First-principles data

r2SCAN+rVV10 gives chalcopyrite InCuTe2 a binding energy of a hydrogen-like donor of 3.7 meV, an orbital radius of a hydrogen-like donor of 140.5 Å and a static permittivity that screens a point charge of 14.0. r²SCAN gives orthorhombic Ag2S3 (Fdd2, #43) a binding energy of a hydrogen-like donor of 145.6 meV, an orbital radius of a hydrogen-like donor of 5.8 Å and a static permittivity that screens a point charge of 8.6. r²SCAN predicts that AgZn2GaS4 (I-42m) has a binding energy of a hydrogen-like donor of 35.6 meV, an orbital radius of a hydrogen-like donor of 22.8 Å and a static permittivity that screens a point charge of 8.8. r²SCAN predicts that tetragonal Zn2GeSiP4 (I-4, #82) has a binding energy of a hydrogen-like donor of 57.5 meV, an orbital radius of a hydrogen-like donor of 10.6 Å and a static permittivity that screens a point charge of 11.7. r2SCAN+rVV10 gives tetragonal GaIn4AgSe8 (P-42m, #111) a binding energy of a hydrogen-like donor of 16.6 meV, an orbital radius of a hydrogen-like donor of 39.6 Å and a static permittivity that screens a point charge of 11.0. r²SCAN gives brownmillerite GaScSr2O5 a binding energy of a hydrogen-like donor of 41.0 meV, an orbital radius of a hydrogen-like donor of 11.4 Å and a static permittivity that screens a point charge of 15.2. r²SCAN predicts that orthorhombic Nd2BaO4 (Pnma, #62) has a binding energy of a hydrogen-like donor of 31.6 meV, an orbital radius of a hydrogen-like donor of 9.7 Å and a static permittivity that screens a point charge of 23.0. r²SCAN predicts that monoclinic BeZnGe2N4 (Pc, #7) has a binding energy of a hydrogen-like donor of 42.5 meV, an orbital radius of a hydrogen-like donor of 17.3 Å and a static permittivity that screens a point charge of 9.7. r²SCAN gives orthorhombic Ga4CaBaO8 (Imm2, #44) a binding energy of a hydrogen-like donor of 59.6 meV, an orbital radius of a hydrogen-like donor of 11.0 Å and a static permittivity that screens a point charge of 11.2. r2SCAN+rVV10 gives Mg3In2Se6 (R-3m) a binding energy of a hydrogen-like donor of 15.4 meV, an orbital radius of a hydrogen-like donor of 37.2 Å and a static permittivity that screens a point charge of 12.6. r2SCAN+rVV10 predicts that tetragonal Zn2HgMgSe4 (I-42m, #121) has a binding energy of a hydrogen-like donor of 16.6 meV, an orbital radius of a hydrogen-like donor of 40.5 Å and a static permittivity that screens a point charge of 10.7. r2SCAN+rVV10 predicts that Ca4CdSe5 (R3m) has a binding energy of a hydrogen-like donor of 108.9 meV, an orbital radius of a hydrogen-like donor of 9.6 Å and a static permittivity that screens a point charge of 6.8. r2SCAN+rVV10 predicts that tetragonal InZn2AgS4 (I-4, #82) has a binding energy of a hydrogen-like donor of 30.4 meV, an orbital radius of a hydrogen-like donor of 26.1 Å and a static permittivity that screens a point charge of 9.1. r²SCAN gives RbCdGeAs2 (P-1) a binding energy of a hydrogen-like donor of 49.5 meV, an orbital radius of a hydrogen-like donor of 11.3 Å and a static permittivity that screens a point charge of 12.8. r²SCAN gives hexagonal CuY3GeSe7 (P63, #173) a binding energy of a hydrogen-like donor of 28.9 meV, an orbital radius of a hydrogen-like donor of 15.1 Å and a static permittivity that screens a point charge of 16.4. r2SCAN+rVV10 predicts that monoclinic YSbS3 (P21/c, #14) has a binding energy of a hydrogen-like donor of 84.0 meV, an orbital radius of a hydrogen-like donor of 6.8 Å and a static permittivity that screens a point charge of 12.4. r²SCAN gives monoclinic Al2Ca4Si2O11 (C2, #5) a binding energy of a hydrogen-like donor of 48.5 meV, an orbital radius of a hydrogen-like donor of 9.7 Å and a static permittivity that screens a point charge of 15.4. r2SCAN+rVV10 predicts that La2Te2S (Pnma) has a binding energy of a hydrogen-like donor of 25.1 meV, an orbital radius of a hydrogen-like donor of 14.0 Å and a static permittivity that screens a point charge of 20.3. r²SCAN predicts that perovskite SnCaO3 has a binding energy of a hydrogen-like donor of 30.7 meV, an orbital radius of a hydrogen-like donor of 14.6 Å and a static permittivity that screens a point charge of 15.9. r²SCAN predicts that CaAl2Si2-type Mg2BaAs2 has a binding energy of a hydrogen-like donor of 41.2 meV, an orbital radius of a hydrogen-like donor of 11.7 Å and a static permittivity that screens a point charge of 14.3. r2SCAN+rVV10 predicts that tetragonal Ga5AuTe8 (P-42m, #111) has a binding energy of a hydrogen-like donor of 10.0 meV, an orbital radius of a hydrogen-like donor of 51.4 Å and a static permittivity that screens a point charge of 14.0. r²SCAN gives Zn3Se2S (Cc) a binding energy of a hydrogen-like donor of 25.3 meV, an orbital radius of a hydrogen-like donor of 30.8 Å and a static permittivity that screens a point charge of 9.2. r²SCAN gives melilite-type Be2Tm2GeO7 a binding energy of a hydrogen-like donor of 57.4 meV, an orbital radius of a hydrogen-like donor of 10.0 Å and a static permittivity that screens a point charge of 12.8. r²SCAN gives orthorhombic MgGeN2 (Pna21) a binding energy of a hydrogen-like donor of 52.6 meV, an orbital radius of a hydrogen-like donor of 15.7 Å and a static permittivity that screens a point charge of 8.7. r2SCAN+rVV10 gives orthorhombic La4O4S3 (Amm2, #38) a binding energy of a hydrogen-like donor of 53.9 meV, an orbital radius of a hydrogen-like donor of 7.8 Å and a static permittivity that screens a point charge of 16.8. r2SCAN+rVV10 gives cubic ZnMg3Se4 (P-43m, #215) a binding energy of a hydrogen-like donor of 55.4 meV, an orbital radius of a hydrogen-like donor of 17.9 Å and a static permittivity that screens a point charge of 7.3. r2SCAN+rVV10 predicts that monoclinic InMgAgSe3 (Cm, #8) has a binding energy of a hydrogen-like donor of 23.2 meV, an orbital radius of a hydrogen-like donor of 34.3 Å and a static permittivity that screens a point charge of 9.0. r2SCAN+rVV10 predicts that monoclinic GaMgAgTe3 (Cc, #9) has a binding energy of a hydrogen-like donor of 20.2 meV, an orbital radius of a hydrogen-like donor of 35.9 Å and a static permittivity that screens a point charge of 9.9. r²SCAN gives orthorhombic Sn2Ca3O7 (Cmc21, #36) a binding energy of a hydrogen-like donor of 47.8 meV, an orbital radius of a hydrogen-like donor of 11.1 Å and a static permittivity that screens a point charge of 13.5. r2SCAN+rVV10 predicts that tetragonal PbCaTe2 (P4/mmm, #123) has a binding energy of a hydrogen-like donor of 0.8 meV, an orbital radius of a hydrogen-like donor of 150.8 Å and a static permittivity that screens a point charge of 61.5. r2SCAN+rVV10 predicts that monoclinic HgMg2Te3 (Cc, #9) has a binding energy of a hydrogen-like donor of 22.7 meV, an orbital radius of a hydrogen-like donor of 30.3 Å and a static permittivity that screens a point charge of 10.6. r²SCAN gives coesite (SiO2) a binding energy of a hydrogen-like donor of 327.8 meV, an orbital radius of a hydrogen-like donor of 4.5 Å and a static permittivity that screens a point charge of 5.1.